Q: What does LDA give for MgNi<sub>2</sub>Ga [Fm-3m, #225]?
A: The K<sub>0</sub> is 155 GPa.

Q: What does PBE give for Mo [Im-3m]?
A: The K<sub>0</sub> is 261 GPa.
In the lab, it shows a bulk modulus of 273 GPa (bcc).

Task: estimate the PET-MAD-S 1.6 (machine-learned potential) result for ordered Si<sub>0.5</sub>Ge<sub>0.5</sub> [P3m1, #156].
Answer: K<sub>0</sub> 78 GPa

Task: estimate the MACE-MPA-0 (machine-learned potential) result for CrWVO<sub>6</sub> [P-42<sub>1</sub>m, #113].
Answer: K<sub>0</sub> 192 GPa

Task: estimate the PBE+D3(BJ) result for MoSeTe [P63mc].
Answer: K<sub>0</sub> 54 GPa

Task: estimate the PET-OMAD-S (machine-learned potential) result for WMoN2 [P3m1].
Answer: K<sub>0</sub> 357 GPa

Task: estimate the LDA result for CdZnSe2 [P3m1].
Answer: K<sub>0</sub> 62 GPa

Task: estimate the EAM (force field) result for Au<sub>3</sub>Fe [C2/m, #12].
Answer: K<sub>0</sub> 176 GPa